4H-SiC in P63mc, Sc on Si's site next to Sc on Si's site, 4H polytype, charge -1, spin 1/2, on the quasi-cubic site of Si and the quasi-cubic site of Si, about C1 symmetry, nucleus: Sc with 4 C at 2.09 to 2.13 Å, part of the defect, 2.12 Å from the atom with the most spin by r²SCAN on HSE06 geometries (remark: transition-metal guests' couplings missed their lab check) → isotropic ⁴⁵Sc hyperfine coupling constant A_iso 20.2 MHz, anisotropic hyperfine constant b of ⁴⁵Sc (A∥ = a + 2b) 13.8 MHz